{"compound": "4H-carborundum", "system": "iron at the carbon position (FeC), 4H, Fe_C(k), q = 0, relaxed to an off-site Fe_i–V_C-like geometry, n_def = 1×10²⁰ cm⁻³", "method": "PBEsol (partly with r2SCAN force constants) + T-matrix and Boltzmann transport", "remark": "the same calculation in r2SCAN missed its lab check; from a small supercell, whose images affect the defect strongly", "mean phonon scattering rate at 2 THz due solely to defect-induced IFC changes [ns⁻¹]": 0.56, "mean phonon scattering rate at 3 THz due solely to defect-induced IFC changes [ns⁻¹]": 4.2, "mean phonon scattering rate at 4 THz due solely to defect-induced IFC changes [ns⁻¹]": 31, "mean phonon scattering rate at 6 THz due solely to defect-induced IFC changes [ns⁻¹]": 77, "mean phonon scattering rate at 8 THz due solely to defect-induced IFC changes [ns⁻¹]": 130, "mean phonon scattering rate at 12 THz due solely to defect-induced IFC changes [ns⁻¹]": 140}